## aqueous-phase Si–H scission by NH₂O⁻ in the SiH(SiH₃)₂-H cluster model of Si, 3 further explicit waters, etchant at 1 mol/L, associative path
r²SCAN-D4/SMD//B3LYP-D4 results
remark: this method missed its lab check
Gibbs free energy of the reactant complex relative to the separated reactants at 25 °C: 21.9 kJ mol⁻¹
ΔG of TS1 for Si-O bond formation at 25 °C with respect to the separate reactants: 24.0 kJ mol⁻¹
free energy of the adduct intermediate relative to the isolated reactants at 25 °C: 11.8 kJ mol⁻¹
Gibbs energy change from the separated reactants to transition state 2 (Si–H bond scission accompanied by hydrogen transfer) at 25 °C: 62.0 kJ mol⁻¹
ΔGPC relative to isolated reactants (T = 25 °C): -42.2 kJ mol⁻¹

## the aqueous oxidation of the Si-C bond of SiF3-CH3 (a cluster model of a low-k organosilicate) by H2SO5, 3 further explicit waters, etchant at 1 mol/L, its parts already together, multistep oxidation
r²SCAN-D4/SMD//B3LYP-D4 results
remark: this method missed its lab check
Gibbs free energy of the reactant complex relative to the separated reactants at 25 °C: 26.2 kJ mol⁻¹
free energy of the adduct intermediate relative to the isolated reactants at 25 °C: 73.2 kJ mol⁻¹
Gibbs energy of the second transition state relative to the separated reactants (C-O forms, Si-C breaks, O-O breaks and H transfer, 25 °C): 97.6 kJ/mol
ΔGPC relative to isolated reactants (T = 25 °C): -288.6 kJ mol⁻¹

## cleavage of the SiF₂-Si backbond by OH⁻ in water on an edge of the H-capped Si10 cage model of Si(100), 3 further explicit waters, etchant at 1 mol/L, associative path
r²SCAN-D4/SMD//B3LYP-D4 results
remark: this method missed its lab check
Gibbs free energy of the reactant complex relative to the separated reactants at 25 °C: 32.9 kJ mol⁻¹
free energy of intermediate 1 (adduct) at 25 °C with respect to the separated reactants: -45.9 kJ mol⁻¹
Gibbs energy of the 2nd intermediate with respect to the infinitely separated reactants at 25 °C (bond ruptured, new group attached to the centre): -40.5 kJ mol⁻¹
ΔG(separated reactants → H-transfer TS3) at 25 °C: -40.8 kJ mol⁻¹
ΔGPC relative to isolated reactants (T = 25 °C): -139.7 kJ mol⁻¹

## F⁻-induced scission of the Ge-H bond of GeH(GeH₃)₂-H (a Ge model cluster) in water, 6 further explicit waters, etchant at 1 mol/L, direct path with no adduct
r²SCAN-D4/SMD//B3LYP-D4 results
remark: this method missed its lab check
Gibbs free energy of the reactant complex relative to the separated reactants at 25 °C: 23.4 kJ mol⁻¹
Gibbs free energy of activation for Ge–F bond formation, Ge–H bond cleavage and H transfer at 25 °C relative to the separated reactants: 144.3 kJ mol⁻¹
ΔGPC relative to isolated reactants (T = 25 °C): 46.9 kJ mol⁻¹

## hydrolysis of the Si–O bond in the SiO₂ cluster model SiF₃-OSiF₃ by H2O in aqueous solution, 3 further explicit waters, in pure water, associative path
ωB97M-V/SMD//B3LYP-D4 results
remark: this method missed its lab check
Gibbs free energy of the reactant complex relative to the separated reactants at 25 °C: 15.2 kJ mol⁻¹
ΔG of TS1 for Si-O bond formation at 25 °C with respect to the separate reactants: 18.7 kJ mol⁻¹
free energy of intermediate 1 (adduct) at 25 °C with respect to the separated reactants: -7.4 kJ mol⁻¹
G(INT2, adduct) − G(separated reactants) at 25 °C: -7.3 kJ mol⁻¹
ΔG‡ for Si-O cleavage with H transfer via TS3 measured from the separated reactants at 25 °C: 14.3 kJ mol⁻¹
ΔGPC relative to isolated reactants (T = 25 °C): 0.4 kJ mol⁻¹

## aqueous cleavage of the Si-H bond of Si(SiH3)(CH3)(OH)-H (a cluster model of silicon with carbon) by HF, 3 further explicit waters, etchant at 1 mol/L, associative path
ωB97M-V/SMD//B3LYP-D4 results
remark: this method missed its lab check
Gibbs free energy of the reactant complex relative to the separated reactants at 25 °C: 22.4 kJ mol⁻¹
free energy of the adduct intermediate relative to the isolated reactants at 25 °C: 68.1 kJ mol⁻¹
Gibbs energy change from the separated reactants to transition state 2 (Si–H bond scission accompanied by hydrogen transfer) at 25 °C: 71.0 kJ mol⁻¹
ΔGPC relative to isolated reactants (T = 25 °C): -81.4 kJ mol⁻¹

## aqueous-phase Si–Br bond cleavage by H2O in a SiH(SiH₃)₂–Br cluster representing silicon after halogen etching, 3 further explicit waters, in pure water, associative path
ωB97M-V/C-PCM//B3LYP-D4 results
remark: this method missed its lab check
Gibbs free energy of the reactant complex relative to the separated reactants at 25 °C: 19.5 kJ mol⁻¹
free energy of the adduct intermediate relative to the isolated reactants at 25 °C: 6.7 kJ mol⁻¹
Gibbs free energy of TS2 (Si–Br bond cleavage with H transfer) relative to the separated reactants at 25 °C: 9.3 kJ mol⁻¹
ΔGPC relative to isolated reactants (T = 25 °C): -1.4 kJ mol⁻¹

## cleavage of the Si–O bond by aqueous H₂F₃⁻ in the Si(OSiH₃)₂(OH)-OSiH₃ cluster model of SiO₂, 3 further explicit waters, etchant at 1 mol/L, associative path
r²SCAN-D4/SMD//B3LYP-D4 results
remark: this method missed its lab check
Gibbs free energy of the reactant complex relative to the separated reactants at 25 °C: 15.1 kJ mol⁻¹
ΔG‡(TS1) relative to separated reactants (Si–F formation + 2 H transfers, 25 °C): 39.9 kJ mol⁻¹
free energy of intermediate 1 (adduct) at 25 °C with respect to the separated reactants: 25.8 kJ mol⁻¹
ΔG(separated reactants → TS2) at 25 °C (H transfer): 27.7 kJ mol⁻¹
G(INT2, adduct) − G(separated reactants) at 25 °C: 28.3 kJ mol⁻¹
relative Gibbs energy of TS3 (Si-O scission, 25 °C, separated reactants = 0): 36.1 kJ mol⁻¹

## the aqueous cleavage of the Si-O bond of Si(C2H5)(OH)2-OSiH3 (a cluster model of a low-k film or a silane's monolayer) by HF, 3 further explicit waters, etchant at 1 mol/L, associative path
LC-ωPBE-D3(BJ)/SMD//B3LYP-D4 results
remark: this method missed its lab check
Gibbs free energy of the reactant complex relative to the separated reactants at 25 °C: 21.9 kJ mol⁻¹
free energy of intermediate 1 (adduct) at 25 °C with respect to the separated reactants: 72.7 kJ mol⁻¹
G(INT2, adduct) − G(separated reactants) at 25 °C: 50.8 kJ mol⁻¹
ΔGPC relative to isolated reactants (T = 25 °C): 16.8 kJ mol⁻¹

## aqueous-phase scission of the gallium–antimony bond in Ga(OH)₂(H₂O)-SbH₂ (a molecular model for GaSb) by HF, 3 further explicit waters, etchant at 1 mol/L, a path on which the metal first binds the new group
r²SCAN-D4/SMD//B3LYP-D4 results
remark: this method missed its lab check; includes the metal's uptake of water; the metal may hold too few waters
Gibbs free energy of the reactant complex relative to the separated reactants at 25 °C: -15.1 kJ mol⁻¹
Gibbs energy of the first transition state relative to the separated reactants (Ga-F forms, Ga-O breaks and 3 H transfers, 25 °C): 17.3 kJ/mol
ΔG of the first intermediate (bond unbroken, new non-aqua ligand on the metal) vs. separated reactants at 25 °C: -35.8 kJ mol⁻¹
ΔG‡(TS2) with respect to the separated reactants for Ga–Sb bond scission at 25 °C: 68.5 kJ mol⁻¹
Gibbs energy of the second intermediate relative to the separated reactants (with the bond broken and a new group other than water on the metal, 25 °C): 61.8 kJ/mol
ΔG(separated reactants → H-transfer TS3) at 25 °C: 59.2 kJ mol⁻¹

## Si–Si bond rupture in aqueous medium with HF as the etching species (silicon represented by the cluster Si(SiH₃)₂(OH)–SiH₃), 1 further explicit water, etchant at 1 mol/L, associative path
PBE0-D3(BJ)/SMD//B3LYP-D4 results
remark: this method missed its lab check
Gibbs free energy of the reactant complex relative to the separated reactants at 25 °C: 15.9 kJ mol⁻¹
G(TS1) − G(separated reactants) for Si–F bond formation with H transfer at 25 °C: 100.4 kJ mol⁻¹
free energy of intermediate 1 (adduct) at 25 °C with respect to the separated reactants: 67.1 kJ mol⁻¹
Gibbs energy of the 2nd intermediate with respect to the infinitely separated reactants at 25 °C (bond ruptured, new group attached to the centre): 136.8 kJ mol⁻¹
ΔG(separated reactants → H-transfer TS3) at 25 °C: 141.2 kJ mol⁻¹
ΔGPC relative to isolated reactants (T = 25 °C): -65.7 kJ mol⁻¹

## aqueous reaction of OH⁻ with [B(OH)F₂-OSiH₃]⁻ (a cluster representing borosilicate glass) that breaks the B–O bond, 3 further explicit waters, etchant at 1 mol/L, dissociative path
LC-ωPBE-D3(BJ)/SMD//B3LYP-D4 results
remark: this method missed its lab check; continuum solvation is poor at so high a charge
Gibbs free energy of the reactant complex relative to the separated reactants at 25 °C: 37.1 kJ mol⁻¹
Gibbs energy of the first transition state relative to the separated reactants (B-O breaks, 25 °C): 103.0 kJ/mol
G_INT − ΣG(isolated reactants) at 25 °C for the bond-broken intermediate with the vacated site unoccupied: 82.0 kJ mol⁻¹
ΔG(separated reactants → TS2) for B–O bond formation with transfer of H at 25 °C: 103.7 kJ mol⁻¹
ΔGPC relative to isolated reactants (T = 25 °C): 18.5 kJ mol⁻¹

## aqueous cleavage of the Sn-O bond of Sn(CH3)(OH)2-OSn(OH)2CH3 (a cluster model of a tin-oxo resist) by acid hydrolysis with H3O⁺, 3 further explicit waters, etchant at 1 mol/L, hydrolysis
PBE0-D3(BJ)/SMD//B3LYP-D4 results
remark: this method missed its lab check; includes the metal's uptake of water; the metal may hold too few waters; forms with a further bridge, which can be much lower, were left out
Gibbs free energy of the reactant complex relative to the separated reactants at 25 °C: -27.7 kJ mol⁻¹
ΔGPC relative to isolated reactants (T = 25 °C): -14.5 kJ mol⁻¹

## aqueous cleavage of the Ge-H bond of GeH(GeH3)2-H (a cluster model of germanium) by HF with acetic acid, 3 further explicit waters, etchant at 1 mol/L, its parts already together, direct path with no adduct
LC-ωPBE-D3(BJ)/SMD//B3LYP-D4 results
remark: this method missed its lab check
Gibbs free energy of the reactant complex relative to the separated reactants at 25 °C: 16.4 kJ mol⁻¹
ΔG‡ vs. separated reactants (Ge–F formation, Ge–H cleavage, 5 H transfers, 25 °C): 136.1 kJ mol⁻¹
ΔGPC relative to isolated reactants (T = 25 °C): 18.7 kJ mol⁻¹

## hydrolysis of the Ge–Si bond in the SiGe cluster model Ge(SiH₃)₃-SiH₃ by H2O in aqueous solution, 3 further explicit waters, in pure water, direct path with no adduct
r²SCAN-D4/SMD//B3LYP-D4 results
remark: this method missed its lab check
Gibbs free energy of the reactant complex relative to the separated reactants at 25 °C: 24.3 kJ mol⁻¹
Gibbs energy at 25 °C of the activated complex (forming Ge···O, breaking Ge···Si, transfer of H) minus that of the isolated reactants: 215.5 kJ mol⁻¹
ΔGPC relative to isolated reactants (T = 25 °C): 46.1 kJ mol⁻¹

## the aqueous cleavage of the Si-F bond of Si(SiH3)3-F (a cluster model of silicon after a halogen's etch) by water (helped by NH4⁺), 3 further explicit waters, etchant at 1 mol/L, direct path with no adduct
ωB97M-V/C-PCM//B3LYP-D4 results
remark: this method missed its lab check
Gibbs free energy of the reactant complex relative to the separated reactants at 25 °C: 33.1 kJ mol⁻¹
ΔG‡ relative to separated reactants (Si–O forming, Si–F breaking, 4 H transfers, 25 °C): 96.4 kJ mol⁻¹
ΔGPC relative to isolated reactants (T = 25 °C): 45.4 kJ mol⁻¹

## aqueous oxidation of the Si-Si bond of Si(OSiH3)3-SiH3 (a cluster model of silicon under its native oxide) by H2O2, 3 further explicit waters, etchant at 1 mol/L, one-step oxidation
ωB97M-V/C-PCM//B3LYP-D4 results
remark: this method missed its lab check
Gibbs free energy of the reactant complex relative to the separated reactants at 25 °C: 45.3 kJ mol⁻¹
Gibbs energy of the transition state relative to the separated reactants (2 Si-O bonds form, Si-Si breaks, O-O breaks and 4 H transfers, 25 °C): 122.7 kJ/mol
ΔGPC relative to isolated reactants (T = 25 °C): -515.6 kJ mol⁻¹

## the aqueous cleavage of the Si-Cl bond of SiH(SiH3)2-Cl (a cluster model of silicon after a halogen's etch) by OH⁻, 3 further explicit waters, etchant at 1 mol/L, direct path with no adduct
ωB97M-V/SMD//B3LYP-D4 results
remark: this method missed its lab check
Gibbs free energy of the reactant complex relative to the separated reactants at 25 °C: 36.2 kJ mol⁻¹
ΔGPC relative to isolated reactants (T = 25 °C): -79.8 kJ mol⁻¹

## OH⁻-induced Si–Si bond breaking in water at Si(OH)-Si underneath the dimer of the H-passivated Si9 cage mimicking Si(100), 3 further explicit waters, etchant at 1 mol/L, associative path
LC-ωPBE-D3(BJ)/SMD//B3LYP-D4 results
remark: this method missed its lab check
Gibbs free energy of the reactant complex relative to the separated reactants at 25 °C: -13.2 kJ mol⁻¹
G(TS1) − G(separated reactants) for Si–O bond formation with H transfer at 25 °C: 41.1 kJ mol⁻¹
free energy of intermediate 1 (adduct) at 25 °C with respect to the separated reactants: 19.9 kJ mol⁻¹
free energy of the Si–Si cleavage transition state TS2 at 25 °C relative to the reactants at infinite separation: 27.6 kJ mol⁻¹
Gibbs energy of the 2nd intermediate with respect to the infinitely separated reactants at 25 °C (bond ruptured, new group attached to the centre): 7.7 kJ mol⁻¹
ΔG(separated reactants → H-transfer TS3) at 25 °C: 13.8 kJ mol⁻¹

## aqueous scission of the silicon–oxygen bond in Si(OSiH₃)₂(OH)-OH (a molecular model for SiO₂) by HF in the presence of H₃O⁺, 3 further explicit waters, etchant at 1 mol/L, its parts already together, associative path
DLPNO-CCSD(T)/CBS//B3LYP-D4 plus ωB97M-V/SMD solvation results
remark: this method missed its lab check
Gibbs free energy of the reactant complex relative to the separated reactants at 25 °C: 25.4 kJ mol⁻¹
G(TS1) − G(separated reactants) for Si–F bond formation with H transfer at 25 °C: 73.8 kJ mol⁻¹
free energy of intermediate 1 (adduct) at 25 °C with respect to the separated reactants: 52.4 kJ mol⁻¹
G(INT2, adduct) − G(separated reactants) at 25 °C: 39.1 kJ mol⁻¹
ΔG(INT3, adduct) vs. separated reactants at 25 °C: 39.5 kJ mol⁻¹
free energy ΔG of the fourth reaction intermediate referenced to infinitely separated reactants (adduct, 25 °C): 21.6 kJ mol⁻¹

## cleavage of the Ti–O bond by aqueous Cl⁻ in the Ti(OH)₃-OTi(OH)₃ cluster model of TiO₂, 3 further explicit waters, etchant at 1 mol/L, a path on which the metal first binds the new group
ωB97M-V/C-PCM//B3LYP-D4 results
remark: this method missed its lab check; includes the metal's uptake of water; the metal may hold too few waters; forms with a further bridge, which can be much lower, were left out
Gibbs free energy of the reactant complex relative to the separated reactants at 25 °C: -2.7 kJ mol⁻¹
ΔG of TS1 for Ti-Cl bond formation at 25 °C with respect to the separate reactants: 61.8 kJ mol⁻¹
relative Gibbs energy ΔG of the intermediate (bond uncleaved, incoming non-water group bound to the metal, 25 °C, separated reactants as zero): 40.0 kJ mol⁻¹
ΔG‡(TS2) with respect to the separated reactants for Ti–O bond scission at 25 °C: 58.0 kJ mol⁻¹
ΔGPC relative to isolated reactants (T = 25 °C): 44.9 kJ mol⁻¹

## the aqueous cleavage of the Si-Sn bond of Si(OH)3-SnH3 (a cluster model of SiGeSn) by OH⁻, 3 further explicit waters, etchant at 1 mol/L, associative path
r²SCAN-D4/SMD//B3LYP-D4 results
remark: this method missed its lab check
Gibbs free energy of the reactant complex relative to the separated reactants at 25 °C: -22.8 kJ mol⁻¹
G(TS1) − G(separated reactants) for Si–O bond formation with H transfer at 25 °C: 30.7 kJ mol⁻¹
free energy of intermediate 1 (adduct) at 25 °C with respect to the separated reactants: 6.0 kJ mol⁻¹
ΔG‡(TS2) with respect to the separated reactants for Si–Sn bond scission at 25 °C: 21.3 kJ mol⁻¹
Gibbs energy of the 2nd intermediate with respect to the infinitely separated reactants at 25 °C (bond ruptured, new group attached to the centre): -92.3 kJ mol⁻¹
ΔG(separated reactants → H-transfer TS3) at 25 °C: -50.4 kJ mol⁻¹

## Ge-N bond breaking at the oxidized surface of germanium nitride (modeled by the cluster Ge(OH)₃-NH₂) by an aqueous F⁻ etchant, 3 further explicit waters, etchant at 1 mol/L, associative path
LC-ωPBE-D3(BJ)/SMD//B3LYP-D4 results
remark: this method missed its lab check
Gibbs free energy of the reactant complex relative to the separated reactants at 25 °C: 24.9 kJ mol⁻¹
ΔG of TS1 for Ge-F bond formation at 25 °C with respect to the separate reactants: 37.0 kJ mol⁻¹
free energy of intermediate 1 (adduct) at 25 °C with respect to the separated reactants: 22.8 kJ mol⁻¹
ΔG(separated reactants → TS2) at 25 °C (H transfer): 42.9 kJ mol⁻¹
G(INT2, adduct) − G(separated reactants) at 25 °C: 35.6 kJ mol⁻¹
ΔG(separated reactants → H-transfer TS3) at 25 °C: 36.2 kJ mol⁻¹

## Si–Si bond rupture in aqueous medium with HF as the etching species (silicon represented by the cluster SiH₂(OH)–SiH₂OH), 3 further explicit waters, etchant at 1 mol/L, associative path
DLPNO-CCSD(T)/CBS//B3LYP-D4 plus ωB97M-V/SMD solvation results
remark: this method missed its lab check
Gibbs free energy of the reactant complex relative to the separated reactants at 25 °C: 25.7 kJ mol⁻¹
ΔG of TS1 for Si-F bond formation at 25 °C with respect to the separate reactants: 64.0 kJ mol⁻¹
free energy of intermediate 1 (adduct) at 25 °C with respect to the separated reactants: 58.2 kJ mol⁻¹
free energy of the Si–Si cleavage transition state TS2 at 25 °C relative to the reactants at infinite separation: 73.4 kJ mol⁻¹
Gibbs energy of the 2nd intermediate with respect to the infinitely separated reactants at 25 °C (bond ruptured, new group attached to the centre): 58.5 kJ mol⁻¹
Gibbs free energy of TS3 (4 H transfers) relative to the separated reactants at 25 °C: 73.8 kJ mol⁻¹

## aqueous cleavage of the Si-O bond of Si(OH)3-OC2H5 (a cluster model of deposited SiO2) by F⁻, 3 further explicit waters, etchant at 1 mol/L, associative path
PBE0-D3(BJ)/SMD//B3LYP-D4 results
remark: this method missed its lab check
Gibbs free energy of the reactant complex relative to the separated reactants at 25 °C: 7.8 kJ mol⁻¹
ΔG of TS1 for Si-F bond formation at 25 °C with respect to the separate reactants: 45.7 kJ mol⁻¹
free energy of the adduct intermediate relative to the isolated reactants at 25 °C: 32.1 kJ mol⁻¹
ΔG(separated reactants → TS2) for Si–O bond cleavage with 2 transfers of H at 25 °C: 72.5 kJ mol⁻¹
ΔGPC relative to isolated reactants (T = 25 °C): 20.1 kJ mol⁻¹

## aqueous oxidation of the Si-H bond of Si(SiH3)3-H (a cluster model of silicon) by H2O2 with F⁻, 3 further explicit waters, etchant at 1 mol/L, its parts already together, multistep oxidation
PBE0-D3(BJ)/SMD//B3LYP-D4 results
remark: this method missed its lab check
Gibbs free energy of the reactant complex relative to the separated reactants at 25 °C: 31.9 kJ mol⁻¹
ΔG of TS1 for Si-F bond formation at 25 °C with respect to the separate reactants: 75.4 kJ mol⁻¹
free energy of the adduct intermediate relative to the isolated reactants at 25 °C: 55.4 kJ mol⁻¹
TS2 free energy relative to the sum of the isolated reactants (H-O forms as Si-H and O-O break with H transfer, T = 25 °C): 114.2 kJ mol⁻¹
ΔGPC relative to isolated reactants (T = 25 °C): -378.2 kJ mol⁻¹

## cleavage of the Si–O bond by aqueous HF₂⁻ in the Si(OH)₃-OSi(OH)₃ cluster model of SiO₂, no further explicit waters, etchant at 1 mol/L, associative path
ωB97M-V/SMD//B3LYP-D4 results
remark: this method missed its lab check; with so few waters the separated reactants lie too high, so the etchant seems too reactive
Gibbs free energy of the reactant complex relative to the separated reactants at 25 °C: -20.6 kJ mol⁻¹
ΔG of TS1 for Si-F bond formation at 25 °C with respect to the separate reactants: 14.0 kJ mol⁻¹
free energy of the adduct intermediate relative to the isolated reactants at 25 °C: -0.3 kJ mol⁻¹
Gibbs free energy of TS2 (Si–O bond cleavage with H transfer) relative to the separated reactants at 25 °C: 23.3 kJ mol⁻¹
ΔGPC relative to isolated reactants (T = 25 °C): -4.6 kJ mol⁻¹

## aqueous cleavage of the Si-C bond of Si(OH)3-CH2SiH3 (a cluster model of SiC or SiCO) by water (helped by ethylenediamine), 3 further explicit waters, etchant at 1 mol/L, associative path
LC-ωPBE-D3(BJ)/SMD//B3LYP-D4 results
remark: this method missed its lab check
Gibbs free energy of the reactant complex relative to the separated reactants at 25 °C: 5.0 kJ mol⁻¹
G(TS1) − G(separated reactants) for Si–O bond formation with H transfer at 25 °C: 61.9 kJ mol⁻¹
free energy of the adduct intermediate relative to the isolated reactants at 25 °C: 47.3 kJ mol⁻¹
Gibbs energy of the Si–C cleavage/H-transfer transition state (TS2) at 25 °C measured from the reactants at infinite separation: 129.1 kJ mol⁻¹
ΔGPC relative to isolated reactants (T = 25 °C): -75.1 kJ mol⁻¹

## aqueous-phase reaction Ge(SiH₃)₂(OH)-GeH₃ + F⁻ (Ge–Ge cleavage, SiGe cluster model), 3 further explicit waters, etchant at 1 mol/L, direct path with no adduct
r²SCAN-D4/SMD//B3LYP-D4 results
remark: this method missed its lab check
Gibbs free energy of the reactant complex relative to the separated reactants at 25 °C: 21.0 kJ mol⁻¹
relative free energy of the post-cleavage intermediate carrying a new group on its center (25 °C, sum of isolated reactants set to zero): 108.0 kJ mol⁻¹
ΔG(separated reactants → TS2) at 25 °C (H transfer): 113.4 kJ mol⁻¹
ΔGPC relative to isolated reactants (T = 25 °C): 42.7 kJ mol⁻¹

## aqueous-phase reaction SiH₂(OH)-Si(SiH₃)(GeH₃)₂ + OH⁻ (Si–Si cleavage, SiGe cluster model), 3 further explicit waters, etchant at 1 mol/L, direct path with no adduct
PBE0-D3(BJ)/SMD//B3LYP-D4 results
remark: this method missed its lab check
Gibbs free energy of the reactant complex relative to the separated reactants at 25 °C: -14.1 kJ mol⁻¹
first-step activation free energy measured from the separated reactants (Si–O formation with Si–Si scission and H transfer, 25 °C): 58.8 kJ mol⁻¹
relative free energy of the post-cleavage intermediate carrying a new group on its center (25 °C, sum of isolated reactants set to zero): -32.3 kJ mol⁻¹
ΔG(separated reactants → TS2) at 25 °C (H transfer): -14.4 kJ mol⁻¹
ΔGPC relative to isolated reactants (T = 25 °C): -71.9 kJ mol⁻¹

## cleavage of the Ge–Si bond by aqueous F⁻ in the Ge(SiH₃)(OH)₂-SiH₃ cluster model of SiGe, 3 further explicit waters, etchant at 1 mol/L, associative path
LC-ωPBE-D3(BJ)/SMD//B3LYP-D4 results
remark: this method missed its lab check
Gibbs free energy of the reactant complex relative to the separated reactants at 25 °C: 29.6 kJ mol⁻¹
ΔG of TS1 for Ge-F bond formation at 25 °C with respect to the separate reactants: 51.7 kJ mol⁻¹
free energy of intermediate 1 (adduct) at 25 °C with respect to the separated reactants: 45.9 kJ mol⁻¹
ΔG‡(TS2) with respect to the separated reactants for Ge–Si bond scission at 25 °C: 141.6 kJ mol⁻¹
Gibbs energy of the 2nd intermediate with respect to the infinitely separated reactants at 25 °C (bond ruptured, new group attached to the centre): 137.8 kJ mol⁻¹
ΔG(separated reactants → H-transfer TS3) at 25 °C: 140.6 kJ mol⁻¹

## wet-etch step in which aqueous OH⁻ and N(CH₃)₄⁺ together break the Si-O bond of the SiO₂ model Si(OSiH₃)₂(OH)-OSiH₃, 3 further explicit waters, etchant at 1 mol/L, its parts already together, associative path
LC-ωPBE-D3(BJ)/SMD//B3LYP-D4 results
remark: this method missed its lab check
Gibbs free energy of the reactant complex relative to the separated reactants at 25 °C: -24.5 kJ mol⁻¹
G(TS1) − G(separated reactants) for Si–O bond formation with H transfer at 25 °C: 41.7 kJ mol⁻¹
free energy of the adduct intermediate relative to the isolated reactants at 25 °C: -4.5 kJ mol⁻¹
ΔG‡(TS2) with respect to the separated reactants for Si–O bond scission at 25 °C: 22.0 kJ mol⁻¹
ΔGPC relative to isolated reactants (T = 25 °C): -12.5 kJ mol⁻¹